Simulation summary

compound	space group	system	theory	remark	Fermi contact term for ³⁵Cl [MHz]	³⁵Cl dipolar hyperfine constant T (A∥ = a_iso + 2T) [MHz]
α-aluminum(III) oxide	R-3c, rhombohedral	Cl–Cl complex (Cl(O)–Cl(O)), charge +1, spin 1/2, about C1 symmetry, nucleus: Cl with 3 Al at 2.13 to 2.28 Å, part of the defect, 2.86 Å from the atom with the most spin	HSE	this charge is never the stable one; the isotropic part lacks core polarization; in a test radical the isotropic part was over 25% off the all-electron value	2.32	0.16